Q: What does transition-state theory with Eckart tunneling on ωB97M-V//ωB97X-D3(BJ) give for Al(CH3)F2 + HF → AlF3 + CH4 (gas-phase protonolysis) (remark: this method missed its lab check on rates; overstated, as the saddle lies below the reactants)?
A: The log10(k∞/k_coll) at 100 °C is -1.5, the log10(k∞/k_coll) at 200 °C is -2.0, the log10(k∞/k_coll) at 300 °C is -2.3 and the log10(k∞/k_coll) at 400 °C is -2.5.

Q: What does transition-state theory with Eckart tunneling on ωB97M-V//ωB97X-D3(BJ) give for the gas-phase protolysis Ta(NH2)2F3 + NH3 → Ta(NH2)3F2 + HF (remark: this method missed its lab check on rates)?
A: The log10(k∞/k_coll) at 100 °C is -13.6, the log10(k∞/k_coll) at 200 °C is -11.7, the log10(k∞/k_coll) at 300 °C is -10.5 and the log10(k∞/k_coll) at 400 °C is -9.6.

Q: What does transition-state theory with Eckart tunneling on ωB97M-V//ωB97X-D3(BJ) give for the gas-phase abstraction Ti(CH3CH(CH3)O)4 + H → Ti(CH3CH(CH2)O)(CH3CH(CH3)O)3 + H2 (remark: not checked against measurements)?
A: The log10(k∞/k_coll) at 100 °C is -7.7, the log10(k∞/k_coll) at 200 °C is -6.6, the log10(k∞/k_coll) at 300 °C is -5.8 and the log10(k∞/k_coll) at 400 °C is -5.3.

Task: estimate the transition-state theory with Eckart tunneling on ωB97M-V//ωB97X-D3(BJ) result for the gas-phase oxidative addition Rh(hfac)(CO)2 + HI → RhH(hfac)I(CO)2, hfac = 1,1,1,5,5,5-hexafluoropentane-2,4-dionate (hfac: hexafluoroacetylacetonate) (remark: this method missed its lab check on rates; may be far slower at low pressure).
Answer: log10(k∞/k_coll) at 100 °C -10.6, log10(k∞/k_coll) at 200 °C -9.3, log10(k∞/k_coll) at 300 °C -8.5 and log10(k∞/k_coll) at 400 °C -7.9

Q: What does transition-state theory with Eckart tunneling on ωB97M-V//ωB97X-D3(BJ) give for the gas-phase oxidative addition IrCl(CO)2 + H2 → IrH2Cl(CO)2 (remark: this method missed its lab check on rates; overstated, as the saddle lies below the reactants; may be far slower at low pressure)?
A: The log10(k∞/k_coll) at 200 °C is -0.1, the log10(k∞/k_coll) at 300 °C is -0.3 and the log10(k∞/k_coll) at 400 °C is -0.6.

Q: What does transition-state theory with Eckart tunneling on ωB97M-V//ωB97X-D3(BJ) give for the gas-phase oxidative addition Rh(CH2CHCH2)(CO) + CH3OH → RhH(CH2CHCH2)(CH3O)(CO) (remark: this method missed its lab check on rates; may be far slower at low pressure)?
A: The log10(k∞/k_coll) at 100 °C is -12.1, the log10(k∞/k_coll) at 200 °C is -10.7, the log10(k∞/k_coll) at 300 °C is -9.8 and the log10(k∞/k_coll) at 400 °C is -9.1.

Task: estimate the transition-state theory with Eckart tunneling on ωB97M-V//ωB97X-D3(BJ) result for the insertion reaction WF6 + SiHCl → W(SiHClF)F5 in the gas phase (remark: this method missed its lab check on rates; may be far slower at low pressure).
Answer: log10(k∞/k_coll) at 100 °C -8.1, log10(k∞/k_coll) at 200 °C -7.3, log10(k∞/k_coll) at 300 °C -6.8 and log10(k∞/k_coll) at 400 °C -6.4

Task: estimate the transition-state theory with Eckart tunneling on ωB97M-V//ωB97X-D3(BJ) result for SiBr3Cl + HCl → SiBr2Cl2 + HBr (gas-phase protonolysis) (remark: this method missed its lab check on rates).
Answer: log10(k∞/k_coll) at 100 °C -27.3, log10(k∞/k_coll) at 200 °C -22.4, log10(k∞/k_coll) at 300 °C -19.1 and log10(k∞/k_coll) at 400 °C -16.8